Compound & Space group & Theory & Result \\
\hline
DyFe2PaO8 & I-4m2 & r²SCAN+U & electron effective mass m* 2.90 m0 \\
orthorhombic LiTl$_2$PS$_4$ & Fddd, #70 & hybrid DFT (HSE06) & calculated smallest valence-to-conduction band separation at the same k-point 2.79 eV; calculated fundamental gap including spin–orbit effects 2.60 eV; calculated minimum direct band gap with spin-orbit coupling 2.65 eV \\
tetragonal strontium calcium tin oxide (SrCa$_2$SnO) & P4/mmm, #123 & DFT (r2SCAN) & interband contribution to ε$_2$ at 0.5 eV 6.7; interband contribution to ε$_2$ at 0.75 eV 6.7; interband contribution to ε$_2$ at 1 eV 6.8; interband contribution to ε$_2$ at 1.25 eV 7.1; interband contribution to ε$_2$ at 1.5 eV 7.6; interband contribution to ε$_2$ at 2 eV 8.2 \\
orthorhombic Ba$_2$Au$_5$Zn$_5$ intermetallic & Pmmm, #47 & DFT (r2SCAN) & volume per atom 21 A^3/atom \\
tetragonal Ta$_4$S$_9$Br$_8$ & I4mm, #107 & r²SCAN+rVV10 & electron effective mass m* 3.50 m0 \\
BaAuPuS3 & Cmcm & DFT (r2SCAN) & shortest Au–S distance 2.46 Å; shortest Pu–S distance 2.82 Å; shortest Ba–S distance 3.12 Å \\
tetragonal TmPaGe$_2$O$_8$ & I$\bar{4}$m2, #119 & DFT (r2SCAN) & energy separation between the two highest valence bands 0.00 eV \\
tetragonal V$_3$Pd$_2$ intermetallic & I4/mmm, #139 & DFT (r2SCAN) & ε′(633 nm) -0.63; imaginary part of the relative permittivity at 633 nm 32 \\